Simulation summary

Formula & Functional & Remark & Result \\
\hline
single Rh adatom at an A-type step on Rh(111) with Ge in every other edge site & r2SCAN+rVV10 & this method missed its lab check on barriers; the adatom is metastable, as it's lower once it enters or rearranges the surface; the slab's magnetism may be an artefact; the added element's arrangement is assumed & upper-terrace surface diffusion activation energy, hop mechanism 0.103 eV; diffusion barrier for hopping along the lower step edge 0.714 eV; step-descent barrier by hopping, from the upper step edge 0.706 eV; ES barrier for descent by hopping, E$_{saddle}$(step) − E$_{saddle}$(terrace) 0.357 eV; push-out barrier for step descent, from the upper edge 0.055 eV; ES barrier for descent by exchange, E$_{saddle}$(step) − E$_{saddle}$(terrace) -0.294 eV \\
one Cu adatom at the A step of Al(111), the step with a square microfacet & r2SCAN+rVV10 & this method missed its lab check on barriers & upper-terrace surface diffusion activation energy, hop mechanism 0.043 eV; diffusion barrier for hopping along the lower step edge 0.613 eV; step-descent barrier by hopping, from the upper step edge 0.361 eV; ES barrier for descent by hopping, E$_{saddle}$(step) − E$_{saddle}$(terrace) 0.238 eV; push-out barrier for step descent, from the upper edge 0.004 eV; ES barrier for descent by exchange, E$_{saddle}$(step) − E$_{saddle}$(terrace) -0.119 eV \\
single Ru adatom at an A step (square microfacet) of Ru(0001) whose edge carries Ge in every third site & r2SCAN+rVV10 & this method missed its lab check on barriers; the program warned about an electronic state; functionals disagree on its spin; the slab's magnetism may be an artefact; the added element's arrangement is assumed & upper-terrace surface diffusion activation energy, hop mechanism 0.471 eV; step-descent barrier by hopping, from the upper step edge 0.841 eV; push-out barrier for step descent, from the upper edge 0.358 eV \\
Cu/Cu(111), single adatom at a B-type step with alternating Cu and Sb edge atoms & DFT (PBEsol) & the same calculation in r2SCAN+rVV10 missed its lab check on barriers; the adatom is metastable, as it's lower once it enters or rearranges the surface; it may sink or react before it hops; the added element's arrangement is assumed & upper-terrace surface diffusion activation energy, hop mechanism 0.085 eV; diffusion barrier for hopping along the lower step edge 0.293 eV; step-descent barrier by hopping, from the upper step edge 1.398 eV; ES barrier for descent by hopping, E$_{saddle}$(step) − E$_{saddle}$(terrace) 1.313 eV; push-out barrier for step descent, from the upper edge 0.264 eV; ES barrier for descent by exchange, E$_{saddle}$(step) − E$_{saddle}$(terrace) 0.179 eV \\
a single Ir adatom at an A step (with a square microfacet), with Al in every second site of its edge, of Ir(111) & RPBE & the same calculation in r2SCAN+rVV10 missed its lab check on barriers; the adatom is metastable, as it's lower once it enters or rearranges the surface; the added element's arrangement is assumed & upper-terrace surface diffusion activation energy, hop mechanism 0.357 eV; diffusion barrier for hopping along the lower step edge 1.245 eV; step-descent barrier by hopping, from the upper step edge 0.875 eV; ES barrier for descent by hopping, E$_{saddle}$(step) − E$_{saddle}$(terrace) -0.118 eV; push-out barrier for step descent, from the upper edge 0.259 eV; ES barrier for descent by exchange, E$_{saddle}$(step) − E$_{saddle}$(terrace) -0.734 eV \\
a single Ru adatom at a B step (with a triangular microfacet) of Ni(111) & r2SCAN+rVV10 & this method missed its lab check on barriers; the adatom is metastable, as it's lower once it enters or rearranges the surface & upper-terrace surface diffusion activation energy, hop mechanism 0.109 eV; diffusion barrier for hopping along the lower step edge 0.486 eV; step-descent barrier by hopping, from the upper step edge 0.735 eV; ES barrier for descent by hopping, E$_{saddle}$(step) − E$_{saddle}$(terrace) 0.814 eV; push-out barrier for step descent, from the upper edge 0.012 eV; ES barrier for descent by exchange, E$_{saddle}$(step) − E$_{saddle}$(terrace) 0.092 eV \\